First-principles data

We ran B3LYP-D4/C-PCM on the second transition state in the aqueous oxidation of the Ge-Ge bond of Ge(OH)2F-GeH3 (a cluster model of germanium) by peracetic acid (3 further explicit waters, etchant at 1 mol/L, multistep oxidation; at this point: Ge-O forms) and found that its d(Ge–Ge) for the bond to the leaving group is 2.439 angstrom, its imaginary frequency magnitude is 66 1/cm, its length of the partially formed Ge-O bond is 2.648 angstrom and its entering group–reaction centre–leaving group angle is 167 degrees.
When the second intermediate in the aqueous cleavage of the Ge-Ge bond of Ge(OH)F2-GeH3 (a cluster model of germanium) by OH⁻ (3 further explicit waters, etchant at 1 mol/L, associative path; at this point: with the bond broken and a new group on the center) is calculated with B3LYP-D4/C-PCM, the d(Ge–Ge) for the bond to the leaving group is 4.186 angstrom.
When the third transition state in the aqueous cleavage of the Ge-Ge bond of Ge(OH)2-Ge on an edge of a ten-atom cage cut from germanium and capped with H, as on a (100) face (a cluster model of germanium) by OH⁻ (3 further explicit waters, etchant at 1 mol/L, associative path; at this point: H transfer) is calculated with B3LYP-D4/C-PCM, the d(Ge–Ge) for the bond to the leaving group is 4.071 angstrom and the imaginary frequency magnitude is 1290 1/cm.
We ran B3LYP-D4/C-PCM on the first intermediate in the aqueous cleavage of the Ge-Ge bond of Ge(GeH3)2(OH)-GeH3 (a cluster model of germanium) by NH2O⁻ (3 further explicit waters, etchant at 1 mol/L, associative path; at this point: adduct) and found that its d(Ge–Ge) for the bond to the leaving group is 2.442 angstrom.
When the intermediate in the aqueous cleavage of the Ge-Ge bond of Ge(GeH3)(OH)2-GeH3 (a cluster model of germanium) by water (2 further explicit waters, in pure water, direct path with no adduct; at this point: with the bond broken and a new group on the center) is calculated with B3LYP-D4/C-PCM, the d(Ge–Ge) for the bond to the leaving group is 4.893 angstrom.
We ran B3LYP-D4/C-PCM on the transition state in the aqueous cleavage of the Ge-Ge bond of GeH(GeH3)(OH)-GeH3 (a cluster model of germanium) by acid hydrolysis with H3O⁺ (3 further explicit waters, etchant at 1 mol/L, direct path with no adduct; at this point: Ge-O forms, Ge-Ge breaks and H transfer) and found that its d(Ge–Ge) for the bond to the leaving group is 3.524 angstrom, its imaginary frequency magnitude is 63 1/cm, its length of the partially formed Ge-O bond is 1.884 angstrom and its entering group–reaction centre–leaving group angle is 159 degrees.
We ran B3LYP-D4/C-PCM on aqueous Ge(OH)-Ge at a corner of a ten-atom cage cut from germanium and capped with H, as on a (111) face (unreacted, with the bond to be attacked shown as a dash) and found that its d(Ge–Ge) for the bond to the leaving group is 2.448 angstrom.